First-principles data

formula  space group  theory  remark  conduction-band effective mass [m0]
AsGa2In4P3Sb2  No. 1  r2SCAN  doubtful: the gap is so narrow that the bands may be inverted  0.04